Crystal; Symmetry; Case; Method; Remark; Result
Hf₄AuZnC₂; #187; (112̄0) surface plane, 6.5 Å film; PBEsol; -; average DOS within approximately ±0.2 eV of the Fermi level 0.639 states/eV per atom
HfFeP; #62; (100) surface plane, 12.4 Å film; PBEsol; -; average DOS within approximately ±0.2 eV of the Fermi level 0.735 states/eV per atom
RuCuGa₂; #123; (110) surface plane, 6.6 Å film; PBEsol; -; average DOS within approximately ±0.2 eV of the Fermi level 0.444 states/eV per atom
Ba2N; R-3m; -; r²SCAN; -; "average DOS within approximately ±0.2 eV of the Fermi level 0.526 states/eV per atom; Fermi velocity averaged over the Fermi surface 3.131 10⁵ m/s"
Sc2O; -; (101) film, about 12 Å thick; MS-B86bl; -; average DOS within approximately ±0.2 eV of the Fermi level 0.789 states/eV per atom
diiron silicide; #164; (112̄0) surface plane, 5.8 Å film; r²SCAN; -; "average DOS within approximately ±0.2 eV of the Fermi level 0.745 states/eV per atom; spin polarization ratio near the Fermi energy -36.63 %; maximum local spin moment 2.758 Bohr magnetons"
MgZrSn; -; (001) thin film, about 8 Å thick (on the ordered crystal's own axes), with Si for the outermost Sn; r²SCAN; doubtful; average DOS within approximately ±0.2 eV of the Fermi level 0.862 states/eV per atom
Mg₅Rh₆Cu; #71; (001) surface plane, 13.0 Å film; HSE06; -; average DOS within approximately ±0.2 eV of the Fermi level 0.583 states/eV per atom
YFe₂GeP; #107; (100) surface plane, 3.9 Å film; PBEsol; -; "average DOS within approximately ±0.2 eV of the Fermi level 0.693 states/eV per atom; spin polarization ratio near the Fermi energy -7.67 %; maximum local spin moment 1.230 Bohr magnetons"
Zr₄Zn₂S; #12; (100) surface plane, 4.4 Å film; vdW-DF3-opt2; -; average DOS within approximately ±0.2 eV of the Fermi level 1.209 states/eV per atom
BaSr; #164; (101̄0) surface plane, 7.4 Å film; HSE06; doubtful; average DOS within approximately ±0.2 eV of the Fermi level 1.555 states/eV per atom
SrMg4; I4/m; (110) surface, 20.3 Å film; HISS; -; average DOS within approximately ±0.2 eV of the Fermi level 0.529 states/eV per atom
MoRh; #123; (110) surface plane, 9.6 Å film; MS0; -; average DOS within approximately ±0.2 eV of the Fermi level 0.888 states/eV per atom
HfNb₂TiO₈; #44; (010) surface plane, 10.1 Å film; r²SCAN; -; average DOS within approximately ±0.2 eV of the Fermi level 0.351 states/eV per atom
Y6N5F; C2/m; (010) surface, 15.5 Å film; optPBE-vdW; -; average DOS within approximately ±0.2 eV of the Fermi level 0.239 states/eV per atom
Pd₄Au₄Bi; -; (100) thin film, about 9 Å thick (on the ordered crystal's own axes); HSE06; -; average DOS within approximately ±0.2 eV of the Fermi level 0.392 states/eV per atom
TiIr₃; #194; (0001) surface plane, 8.8 Å film; SG4; -; average DOS within approximately ±0.2 eV of the Fermi level 1.254 states/eV per atom
Ta₃WRu₂; -; (101) thin film, about 9 Å thick ({310} on the underlying cubic axes); PBEsol; -; average DOS within approximately ±0.2 eV of the Fermi level 0.860 states/eV per atom
Ru₅Rh; #155; (101̄0) surface plane, 5.4 Å film; r2SCAN+D3(BJ); -; average DOS within approximately ±0.2 eV of the Fermi level 1.510 states/eV per atom
PuRh₃; #221; (111) surface plane, 11.4 Å film; LDA (VWN); -; average DOS within approximately ±0.2 eV of the Fermi level 4.559 states/eV per atom
Hf₂TaIr; #123; (110) surface plane, 6.9 Å film; r²SCAN; doubtful; average DOS within approximately ±0.2 eV of the Fermi level 1.135 states/eV per atom
Zr₂PdNi₂; -; (100) thin film, about 10 Å thick (on the ordered crystal's own axes), with Cu for the outermost Ni; HSE06; -; average DOS within approximately ±0.2 eV of the Fermi level 0.526 states/eV per atom
La3GeS2; Immm; -; PBEsol; -; average DOS within approximately ±0.2 eV of the Fermi level 0.361 states/eV per atom
PtZnIn; #216; (110) surface plane, 4.3 Å film; PBEsol; -; average DOS within approximately ±0.2 eV of the Fermi level 0.355 states/eV per atom